Calculated properties

At the ωB97X-D3(BJ) level, the reaction ReCl5(g) + SiH3N(CH3)2(g) → Re(N(CH3)2)Cl4(g) + SiH3Cl(g) (ligand exchange) shows a new Re–N bond length in the first product of 1.83 Å, a Re–N Mayer bond order in the first product (new bond) of 1.44, a Hirshfeld charge of Re in the first product of 0.49 e, a Si-Cl distance (new bond, second product) of 2.05 Å, a Si–Cl Mayer bond order in the second product (new bond) of 1.13 and a Hirshfeld charge of the silicon atom in the second product of 0.34 e.